First-principles data

An In atom (bonded to 5 O; 3.51 Å from the defect) at interstitial H (charge -1; as a hydroxyl; nearest metals In at 2.5 Å, In at 2.5 Å, In at 2.7 Å, Zn at 2.8 Å and Zn at 2.8 Å) in amorphous InGaZnO4 quenched at 3 K/ps was studied in r2SCAN (remark: not checked against measurements; a learned potential made the glass; it may ionize in a larger cell; metals trap two of the electrons, and in HSE06 such forms are almost never as stable as charge +1; includes a lasting rearrangement of the glass; without the cell's charged background, about 0.2 eV higher per unit of positive charge; with the core hole its sign may differ), where its In 1s binding energy shift without final-state effects, relative to the In average in the defect-free film equals 0.03 eV and its change in the atom's initial-state In 1s binding energy on introducing the defect equals 0.16 eV.